Calculated properties

Formula & Space group & Case & Functional & Remark & Result \\
\hline
amorphous mixed oxide of indium, gallium and zinc in the atomic proportions 1:4:1 & - & O atom (bonded to 1 In and 2 Ga; 3.43 Å from the defect) at an O vacancy holding one H (charge -1; as H on metal; the missing O was bonded to 1 In, 1 Ga and 2 Zn; nearest metals Zn at 1.9 Å, Zn at 2.0 Å, Ga at 2.2 Å, In at 2.2 Å and Ga at 3.4 Å) & LAK on r2SCAN geometries & such values missed their lab check; a learned potential made the glass; metals trap two of the electrons, and in HSE06 such forms are almost never as stable as charge +1; includes a lasting rearrangement of the glass & nuclear quadrupole coupling constant C_Q of ¹⁷O 4.66 MHz \\
tantalum disilicide & P6222 & vanadium diffusion by exchange with a vacancy, substituting for Ta, as a complex with a vacant Ta site & RPBE on r2SCAN geometries & the same calculation in r2SCAN missed its lab check; an upper bound & Q at fixed vacancy concentration 5.25 eV \\
otherwise hydrogen-terminated Si(110) surface & - & band of the symmetric C-H stretch of CH3 bonded to Si (one mode per cell) at the reacting site after the step SiH3CH3(g) → SiH2CH3* + H* (at two bonded surface atoms (bare Si and bare Si)), simulation cell of 1.3 nm² & rev-vdW-DF2 & not checked against measurements; the product may have lower forms & IR intensity per cell with the field normal to the surface 1.8 km/mol \\
m-hafnium(IV) oxide & - & W_Hf defect & DFT-r2SCAN & the spin is unsure & m_loc(W), q = -3, PAW-sphere projection 0.78 Bohr magnetons \\
bilayer Al2Te3 in the α-In2Se3 structure with oppositely polarized layers (tetrahedral sides inward, AcBbA BcCaB stacking) & - & sites labeled bottom to top, uppercase for anions and lowercase for cations & HSE06 on r2SCAN+rVV10 geometries & not checked against measurements & valence band maximum at 0.26 of the way from Γ to M relative to the upper vacuum level -6.034 eV; VBM weight on layer 1 from the bottom 1 %; VBM weight on layer 2 from the bottom 99 %; conduction-band minimum E_CBM at fractional position 0.91 along Γ→M, with the vacuum level above set to zero -4.693 eV; layer-projected weight of the conduction band minimum (CBM) on layer 1 from the bottom 57 %; layer-projected weight of the conduction band minimum (CBM) on layer 2 from the bottom 43 % \\
porous low-k organosilicate glass (SiCOH) with two methyl groups per three Si atoms (simulated as Si27C18O45H54) & - & reaction Si-O + CH3OH → Si-OCH3 + H-O of one molecule with one Si-O bond, one scissile bond of 1.61 Å selected for a low-lying transition state, with 4 O around the target Si and 2 Si around the leaving O, whose other bond is at 148° to it & r2SCAN+rVV10 & barely checked against measurements; the glass is a bond-switching model; probably about 0.2 eV too low, to judge by coupled cluster on molecules & barrier height ΔE‡ relative to the infinitely separated molecule and glass 0.73 eV; ΔE‡ relative to the molecule's lowest minimum beside the bond 1.10 eV \\
the reaction SiHI* → SiH* + I* on Co/Si-terminated CoSi2(110) & - & - & RPBE//rev-vdW-DF2 & - & intrinsic activation energy of the surface step, from the adsorbed reactant 0.06 eV \\
silicon vacancy on the silicon-terminated (101) face of MoSi2 (C11b) & - & unreconstructed surface, lowest-energy termination & RPBE + transition-state theory with r2SCAN vibrations & the same calculation in r2SCAN missed its lab check on pure metals' adatoms; this ideal face wouldn't be stable in equilibrium; may not be converged with the cell's size & base-10 logarithm of the surface mass-transport coefficient δD in cm³ s⁻¹ in the [010] direction at 100 °C, stoichiometric material -42.7; base-10 logarithm of the surface mass-transport coefficient δD in cm³ s⁻¹ in the [010] direction at 300 °C, stoichiometric material -30.9; base-10 logarithm of the surface mass-transport coefficient δD in cm³ s⁻¹ in the [010] direction at 400 °C, stoichiometric material -27.6 \\
near-interface V_N, Si3N4 on the polar faces of Al0.25Ga0.75N & - & 5.0 Å into the amorphous Si3N4 from interface 1, the metal face, (0001), of Al0.25Ga0.75N against Si3N4, at a site bonded to 3 Si, Fermi level at the VBM of Al0.25Ga0.75N, against N2 molecules & DFT-r2SCAN & one site in one model; includes a wider rearrangement of the stack; its rebonding leaves an atom further out short of a bond; not checked against measurements & formation energy of the defect with charge q = +3 -3.43 eV \\
bare GaN(10-10) surface & - & reaction NH3(g) → NH2* + H* (dissociative adsorption; NH2 goes to the B atom and H to the N atom) at two bonded surface atoms (bare B and bare N), surface supercell of 1.32 nm² & HSE06-D3(BJ)//r2SCAN+rVV10 & not checked against measurements; the adsorbed state is at another site & adsorption energy before reaction (negative if bound) -1.73 eV \\
osmium & P63/mmc & unsupported (0001) film with a thickness of 1.08 nm, made, slab of 5 atomic layers, ordered O adlayer (7.7 atoms/nm²) on the top surface, 300 K, transport along [11-20] & DFT-r2SCAN & not checked against measurements & ballistic conductance per width G/W at -0.2 eV relative to the Fermi level 14.5 G₀/nm; ballistic conductance per width G/W at -0.1 eV relative to the Fermi level 14.5 G₀/nm; ballistic conductance per width G/W at +0.1 eV relative to the Fermi level 15.5 G₀/nm; ballistic conductance per width G/W at +0.2 eV relative to the Fermi level 16.1 G₀/nm \\
clean Ru(0001) & - & band of the symmetric W-F stretch of F bonded to Ru and W (one mode per cell) at the reacting site before the step WF4* → WF3* + F* (earlier: WF6 dissociates at its bond to F, then the fragment gives F to the face), simulation cell of 1.0 nm² & DFT-PBEsol & not checked against measurements & IR intensity per cell with the field normal to the surface 2.5 km/mol \\